Calculated properties

a constant relaxation time in r2SCAN with spin-orbit coupling gives Zr$_3$Pt$_2$CuIn$_2$Sb (I$\bar{4}$m2, no. 119) (temperature: 300, doping: 20) a thermopower at room temperature for electron doping of 10²⁰ cm⁻³ within the constant scattering time approximation of -127 uV/K and a constant-relaxation-time thermoelectric power for 10²⁰ holes/cm³ at room temperature of 201 uV/K.